Computed values

Cr3Si-type Nb₃Sb, [001] axis strained by +2%, remaining dimensions unchanged by DFT-r2SCAN → density of states within about 0.2 eV of the Fermi level 0.502 states/eV per atom, energy relative to the unstrained cell 6.936 meV/atom, uniaxial stress, positive in tension 6.229 GPa
BiSbSe₄ (#12) by r²SCAN+D3(BJ) (remark: doubtful: it relaxed to a cell whose proportions differ from the given one's by over 8%) → density of states within about 0.2 eV of the Fermi level 0.256 states/eV per atom
Cu₂Se₃ (#63), under biaxial strain of +2.4% in the (010) plane, other dimensions fixed by DFT (LDA) → density of states within about 0.2 eV of the Fermi level 0.525 states/eV per atom
MgPd2Ag (Fm-3m) by LDA (VWN) → density of states within about 0.2 eV of the Fermi level 0.202 states/eV per atom, mean Fermi velocity 9.294 10⁵ m/s
GST124 (#166) by DFT-PBEsol → density of states within about 0.2 eV of the Fermi level 0.329 states/eV per atom
Pt2Al (I4/mmm) by OFR2 → density of states within about 0.2 eV of the Fermi level 0.347 states/eV per atom, mean Fermi velocity 8.909 10⁵ m/s
SnY₄Mg₃ (#166), -2.4% [11-20] uniaxial strain by DFT-r2SCAN → density of states within about 0.2 eV of the Fermi level 0.687 states/eV per atom, energy relative to the unstrained cell 3.236 meV/atom, uniaxial stress, positive in tension -1.694 GPa
Nb₆Ta (#139) by mBEEF → density of states within about 0.2 eV of the Fermi level 1.534 states/eV per atom
SnTi₃ (#221), -0.8% (001) biaxial strain by DFT (LDA) (remark: doubtful: the average over energy may be far from the value at the Fermi level itself, and can even change the other way) → density of states within about 0.2 eV of the Fermi level 1.435 states/eV per atom
SbAl₄PAs₄ (#44), external pressure of 2 GPa by r²SCAN+rVV10 → density of states within about 0.2 eV of the Fermi level 0.240 states/eV per atom
Sn₂Ir (#225) by vdW-DF-C09 → density of states within about 0.2 eV of the Fermi level 0.464 states/eV per atom, mean Fermi velocity 7.217 10⁵ m/s, shear modulus (Hill average) 34.73 GPa, Young's modulus (Hill average) 95.74 GPa, elastic constant C11 188.8 GPa, elastic constant C12 102.5 GPa
GaFeMn₂ (#123) by MS2 → density of states within about 0.2 eV of the Fermi level 0.699 states/eV per atom, mean Fermi velocity 2.754 10⁵ m/s, spin polarisation near the Fermi level -12.98 %, largest spin moment on one atom 2.384 μB
IrRu₃ (#25) by LAK → density of states within about 0.2 eV of the Fermi level 0.781 states/eV per atom, mean Fermi velocity 6.036 10⁵ m/s
CoHoC (#131) by DFT-r2SCAN → density of states within about 0.2 eV of the Fermi level 1.802 states/eV per atom, spin polarisation near the Fermi level -81.50 %, largest spin moment on one atom 3.661 μB
InScCS (#10) by OFR2 → density of states within about 0.2 eV of the Fermi level 0.143 states/eV per atom
Ti4AuAsC2 (P-6m2) by MS1 → density of states within about 0.2 eV of the Fermi level 0.671 states/eV per atom
Ca3TaO6 (C2/m), +4.5% biaxial strain in the (100) plane, other dimensions held by AM05 → density of states within about 0.2 eV of the Fermi level 0.902 states/eV per atom, energy relative to the unstrained cell 43.31 meV/atom, mean in-plane stress, positive in tension 10.20 GPa
Hg₆Pd (#166) by MS-PBEl → density of states within about 0.2 eV of the Fermi level 0.331 states/eV per atom
VTiGe (#139) by OFR2 → density of states within about 0.2 eV of the Fermi level 0.553 states/eV per atom
Co₇Cu (#187) by BEEF-vdW → density of states within about 0.2 eV of the Fermi level 0.751 states/eV per atom, spin polarisation near the Fermi level -61.12 %, largest spin moment on one atom 1.651 μB
L12 Fe3Ga (Pm-3m), -1.5% uniaxial strain along [111] by WC → density of states within about 0.2 eV of the Fermi level 0.612 states/eV per atom, mean Fermi velocity 2.824 10⁵ m/s, spin polarisation near the Fermi level 4.76 %, largest spin moment on one atom 2.203 μB; vs experiment: unstrained Fe3Ga (Fm-3m): ordered moment 1.5 μB (for Fe, 298 K, site A)
Pd₃Ir₃Fe (#8) by DFT-PBEsol (remark: not the ground state) → density of states within about 0.2 eV of the Fermi level 1.196 states/eV per atom, spin polarisation near the Fermi level -0.20 %, largest spin moment on one atom 2.844 μB
Mo₃TiN₄ (#10), +4.5% (001) biaxial strain by TPSS → density of states within about 0.2 eV of the Fermi level 0.513 states/eV per atom
Ni₃ZnS₄ (#215) by optB88-vdW+SOC → density of states within about 0.2 eV of the Fermi level 0.869 states/eV per atom
AlZnY (#194) by DFT-HSE06 (remark: doubtful: the average over energy may be far from the value at the Fermi level itself, and can even change the other way) → density of states within about 0.2 eV of the Fermi level 0.401 states/eV per atom
NiCu6 (C2/m), -0.75% uniaxial strain along [010] by DFT-PBEsol → density of states within about 0.2 eV of the Fermi level 0.432 states/eV per atom, energy relative to the unstrained cell 0.309 meV/atom, uniaxial stress, positive in tension -1.312 GPa
Sn₈Ru (#189) by AM05 → density of states within about 0.2 eV of the Fermi level 0.536 states/eV per atom
Li₂Au₂La (#139), -0.8% (001) biaxial strain by WC → density of states within about 0.2 eV of the Fermi level 0.486 states/eV per atom
Ti₃SiO (#221) by DFT-r2SCAN → density of states within about 0.2 eV of the Fermi level 1.353 states/eV per atom
Ge₃TeSSe₄ (#156) by DFT (LDA) → density of states within about 0.2 eV of the Fermi level 0.420 states/eV per atom
Ga₄Au₃NiCa₂ (#115) by DFT (LDA) → density of states within about 0.2 eV of the Fermi level 0.463 states/eV per atom
PtCu3Al4 (P4/mmm) by DFT (LDA) → density of states within about 0.2 eV of the Fermi level 0.238 states/eV per atom